{"formula": "La2PtAl3", "sg": "R-3m", "xc": "optB88-vdW", "volume [Å³ per atom]": 21.7}